[HSE03] Al2 C1 N2 Ti5 (space group R-3m): electronic density of states near the Fermi level (within about 0.4 eV) = 0.371 states/eV per atom
[GGA-PBEsol] La4Au2Ag3 (space group P-3m1), (11-20) surface, 10.2 Å film: electronic density of states near the Fermi level (within about 0.2 eV) = 0.991 states/eV per atom
[HSE06] Cd1 Pb3 S1 Se3 (space group P1), gallium atom occupying a cadmium lattice site, 1 out of 4 (remark: doubtful: the cells may differ in a second way, such as a distortion that only some of them made, so their differences needn't come from the stated change): calculated widest band gap in the vicinity of the Fermi level = 0.714 eV
[HISS+SOC] Cl1 I1 Pb1 (space group P4/nmm), (100) surface, 9.5-Å-thick slab (remark: doubtful: it includes the strain energy of another functional's geometry): E_surf = -0.01 J m-2
[rev-vdW-DF2] Ba1 S4 Sr1 Tl4 (space group P2/m): hole effective mass (harmonic mean over directions) = 0.366 m_e, excess enthalpy over a mechanical mixture of R-3m BaTl2S2 and R-3m SrTl2S2 = 4.887 meV/atom
[LDA] gamma-MoC (space group P-6m2), Pt substituting for Mo, 1 in 18: electronic density of states near the Fermi level (within about 0.4 eV) = 0.276 states/eV per atom
[r²SCAN+D3(BJ)] anti-ThCr2Si2-type La2BiO2, fluorine atom occupying an oxygen lattice site, 1 out of 10: electronic density of states near the Fermi level (within about 0.4 eV) = 0.172 states/eV per atom
[r²SCAN] Fe1 Mo1 Ni14 (space group P4/mmm), neutral nickel vacancy (site 5 of 5), supercell size: 32 atoms: electronic density of states near the Fermi level (within about 0.4 eV) = 0.986 states/eV per atom, degree of spin polarisation around E_F = -54.28 %, net spin magnetic moment per cell = 21.61 Bohr magnetons, largest atomic spin magnetic moment = 3.328 Bohr magnetons
[r²SCAN+SOC] niobium monosulfide (space group P-3m1): electronic density of states near the Fermi level (within about 0.4 eV) = 0.605 states/eV per atom
[rVV10] Mo4 S2 Se5 Te1 (space group Pm), niobium atom occupying a molybdenum lattice site (next to 2 S, 3 Se and 1 Te), 1 out of 16: calculated widest band gap in the vicinity of the Fermi level = 0.433 eV, calculated highest occupied to lowest unoccupied eigenvalue gap = 0.000 eV
[r²SCAN+rVV10+SOC] Al2 Ga1 In1 P4 (space group P-4m2), cadmium atom occupying an aluminum lattice site (site 3 of 3), 1 out of 8: substitutional energy = 2.09 eV
[HSE06] La1 Lu3 O9 Y2 (space group Cm), neutral oxygen vacancy (next to 2 La and 2 Lu), supercell size: 30 atoms, reference: pure elements: E_f = 6.63 eV